Computed values

We ran r²SCAN+rVV10 on As1 Br3 Tl1 (C2/m, no. 12) and found that its average electron effective mass is 0.94 m₀.
When Al1 Cu1 P2 S6 (R3, no. 146) is calculated with r²SCAN+rVV10, the average electron effective mass is 0.36 m₀.